{"compound": "Mn2OS", "space_group": "P-6m2", "system": "pressure: 10 GPa", "method": "GGA-PBEsol", "total magnetic moment per atom [μB/atom]": 1.2}
{"compound": "Eu2Zn5In", "space_group": "Cmcm", "method": "PBE+U", "total magnetic moment per atom [μB/atom]": 1.8}
{"compound": "cobalt nickel cadmium carbide (Co3Ni3Cd2C2)", "space_group": "P4mm", "method": "TPSS", "total magnetic moment per atom [μB/atom]": 0.2}
{"compound": "Co-Pt-Cu compound CoPtCu", "space_group": "P3m1", "system": "-0.8% (0001) biaxial strain", "method": "DFT-LDA", "total magnetic moment per atom [μB/atom]": 0.6}
{"compound": "NiAs-type chromium(II) telluride", "experiment": "saturation moment per atom = 1.2 μB (extrapolated to 0 K)", "method": "GGA-PBE", "total magnetic moment per atom [μB/atom]": 2.0}
{"compound": "Ti-Au compound TiAu", "space_group": "Pm-3m", "system": "in the unit cell of TiPt", "method": "GGA-PBEsol", "remark": "doubtful", "total magnetic moment per atom [μB/atom]": 0.2}
{"compound": "Mn-Cd compound MnCd", "space_group": "Pm-3m", "method": "r²SCAN", "remark": "not the ground state", "total magnetic moment per atom [μB/atom]": 2.1}
{"compound": "CCrMoN", "space_group": "R3m", "method": "AM05", "total magnetic moment per atom [μB/atom]": 0.3}
{"compound": "Ir-Ni-Cu compound Ir2NiCu3", "space_group": "P-3m1", "method": "revTPSS", "total magnetic moment per atom [μB/atom]": 0.2}
{"compound": "B20 MnSi", "space_group": "P213", "system": "-1.5% biaxial strain in the (001) plane, other dimensions held", "experiment": "unstrained MnSi (B20, P213): saturation moment per atom = 0.2 μB (spontaneous moment per Mn; helimagnetic in zero field)", "method": "GGA-PBE", "total magnetic moment per atom [μB/atom]": 0.5}
{"compound": "europium palladium arsenide (Eu3Pd4As4)", "space_group": "Pmmm", "method": "PBE+U", "total magnetic moment per atom [μB/atom]": 1.9}
{"compound": "As4CCr4Mo", "space_group": "P3m1", "system": "in the unit cell of W4MoCAs4", "method": "GGA-PBE", "total magnetic moment per atom [μB/atom]": 0.3}
{"compound": "CrCsO6Se2", "space_group": "P63mc", "method": "r²SCAN", "total magnetic moment per atom [μB/atom]": 0.3}
{"compound": "FeKO8S2", "space_group": "C2/m", "method": "r²SCAN", "total magnetic moment per atom [μB/atom]": 0.0}
{"compound": "Ni (nickel)", "system": "-0.75% (111) biaxial strain", "experiment": "unstrained Ni (Fm-3m): saturation moment per atom = 0.62 μB (ground state)", "method": "GGA-PBEsol", "total magnetic moment per atom [μB/atom]": 0.6}
{"compound": "MoSe2", "space_group": "Pa-3", "system": "on the lattice of RuSe2", "method": "GGA-PBE", "total magnetic moment per atom [μB/atom]": 0.4}
{"compound": "AsTe4V", "space_group": "Cmmm", "system": "pressure: 0.5 GPa", "method": "GGA-PBE", "total magnetic moment per atom [μB/atom]": 0.1}
{"compound": "Ti-V-Cu-Cd compound TiVCu3Cd3", "space_group": "P4mm", "method": "GGA-PBEsol", "total magnetic moment per atom [μB/atom]": 0.1}
{"compound": "Pd-Co compound PdCo3", "space_group": "R-3m", "system": "-1.5% (0001) biaxial strain", "method": "WC", "total magnetic moment per atom [μB/atom]": 1.3}
{"compound": "CrVO4 (chromium(III) vanadate)", "space_group": "Cmmm", "system": "Cmmm symmetry prior to relaxation", "method": "HSE", "total magnetic moment per atom [μB/atom]": 0.5}
{"compound": "ordered Ta0.25Nb0.75Co2", "space_group": "R3m", "method": "GGA-PBEsol", "total magnetic moment per atom [μB/atom]": 0.1}
{"compound": "Nd-Au-Pb compound NdAuPb", "space_group": "P63mc", "system": "in the unit cell of NdAuSn", "method": "r2SCAN+D3(BJ)", "total magnetic moment per atom [μB/atom]": 1.1}
{"compound": "barium iron titanium oxide (BaFe2TiO6)", "space_group": "R3", "method": "GGA-PBE", "total magnetic moment per atom [μB/atom]": 0.0}
{"compound": "cobalt zinc fluoride (Co3ZnF8)", "space_group": "P2/m", "method": "WC", "total magnetic moment per atom [μB/atom]": 0.8}
{"compound": "Mn-Au-Zn compound Mn3AuZn2", "space_group": "Cmmm", "method": "GGA-PBE", "total magnetic moment per atom [μB/atom]": 1.6}
{"compound": "copper manganese arsenide (CuMnAs)", "space_group": "Pmm2", "system": "-0.5% (001) biaxial strain", "method": "GGA-PBE", "total magnetic moment per atom [μB/atom]": 0.9}
{"compound": "Co3C", "space_group": "Pnma", "method": "rSCAN", "total magnetic moment per atom [μB/atom]": 1.0}
{"compound": "Fe3Rh", "space_group": "Fm-3m", "system": "on the lattice of Fe3Al", "experiment": "unstrained Fe0.75Rh0.25 (alloy): saturation moment per atom = 2.39 μB (0 K)", "method": "r2SCAN+rVV10", "total magnetic moment per atom [μB/atom]": 2.3}
{"compound": "Co-Ni-Cu-Ga compound CoNiCuGa", "space_group": "F-43m", "method": "RPBE", "total magnetic moment per atom [μB/atom]": 0.4}
{"compound": "CrTe2 (chromium ditelluride)", "system": "sheet, uniaxially strained by +1.6% along a shortest lattice vector", "method": "r²SCAN", "total magnetic moment per atom [μB/atom]": 0.8}
{"compound": "rubidium iron niobium oxide (RbFeNb2O7)", "space_group": "Pmc21", "method": "r²SCAN", "total magnetic moment per atom [μB/atom]": 0.0}
{"compound": "Co-Ni-Cu-Zn compound Co3NiCu3Zn", "space_group": "P-6m2", "system": "pressure: 8 GPa", "method": "RPBE", "total magnetic moment per atom [μB/atom]": 0.6}